Computed values

1. alpha-aluminum(III) oxide(0001) surface [R-3c, #167], film thickness 6.6 Å: PW91 ionization potential (IP) 6.91 eV
2. tin monocarbide (SnC) [P63mc, #186], (10-10)-oriented surface, 9.2 Å layer with hydrogen surface passivation: PBE ionization potential (IP) 4.52 eV
3. ZrNBr, P substituting for N in a sheet, 1 in 8: LDA (remark: doubtful) ionization potential (IP) 6.18 eV
4. Bi2Mg2Ca(11-20) surface [P-3m1, #164], film thickness 4.8 Å: PBE ionization potential (IP) 4.52 eV
5. magnesium telluride (MgTe), film, in (10-10) orientation,, about 7 Å thick, with sulfur in place of the outermost tellurium: HSE06 ionization potential (IP) 5.90 eV
6. NaCl-type thallium monobromide(001) surface, film thickness 13.5 Å: r2SCAN+SOC ionization potential (IP) 5.71 eV
7. ordered Sc0.5Ga0.5N(11-20) surface [P3m1, #156], film thickness 8.5 Å: PBE ionization potential (IP) 4.35 eV
8. corundum-type diindium trioxide(0001) surface, film thickness 9.7 Å: PBEsol+D3 ionization potential (IP) 6.91 eV [observed: In2O3 (Ia-3): ionisation energy = 8.15 eV]
9. strontium diiodide (SrI2) [Pnma, #62], (001)-oriented surface, film thickness 4.3 Å: PBE0@PBE ionization potential (IP) 7.50 eV
10. rock-salt barium monotelluride(110) surface [Fm-3m, #225], film thickness 4.9 Å: PBEsol ionization potential (IP) 4.44 eV [observed: BaTe (cubic, Fm-3m): ionisation energy = 4.8 eV (298 K, photoelectric threshold)]
11. CdHgBe2S4 [P3m1], (11-20) surface, 5.6 Å film: PBEsol ionization potential (IP) 6.01 eV
12. MoSeTe [P63mc, #186], free-standing 2D crystal, 2 monolayers: rVV10 (remark: doubtful) ionization potential (IP) 4.33 eV
13. NaO3Br(001) surface [P213, #198], film thickness 10.0 Å: PBE ionization potential (IP) 6.50 eV
14. SnSSe [P-3m1, #164], free-standing 2D crystal, 3 monolayers: PBE0@PBE (remark: doubtful) ionization potential (IP) 7.15 eV
15. InGaSSe [Cm], sheet, 2 layers: PBEsol+D3(BJ) (remark: doubtful) ionization potential (IP) 5.62 eV
16. Ga2SeS [R3m], sheet, 1 layer: LDA (remark: doubtful) ionization potential (IP) 6.39 eV
17. magnesium monoxide (MgO), (001)-oriented surface, film thickness 4.2 Å: PBEsol ionization potential (IP) 5.32 eV [observed: MgO (Fm-3m): ionisation energy = 6.7 eV (MIES)]
18. SnGePBr, free-standing 2D crystal: PBEsol ionization potential (IP) 5.20 eV
19. Bi3SbTe4Se2, free-standing 2D crystal: PBE (remark: doubtful) ionization potential (IP) 5.33 eV
20. wurtzite lithium iodide(10-10) surface, film thickness 15.8 Å: PBE+D3(BJ) ionization potential (IP) 6.53 eV [observed: LiI (Fm-3m): ionisation energy = 7.3 eV (photoemission threshold)]
21. BiSbTe3 [R3m], sheet, 3 layers: HSE06@PBE (remark: doubtful) ionization potential (IP) 4.71 eV
22. CsTlClI [P4mm], (110) surface, 13.7 Å film: LDA ionization potential (IP) 5.10 eV
23. 9R-ZnS [R3m], (11-20) surface, 7.6 Å film: HSE06 ionization potential (IP) 6.88 eV [observed: ZnS (phase not stated): ionisation energy = 7.5 eV (photothreshold)]
24. ordered Ga0.6Al0.4Sb(11-20) surface [R3m, #160], film thickness 4.4 Å: LDA ionization potential (IP) 5.13 eV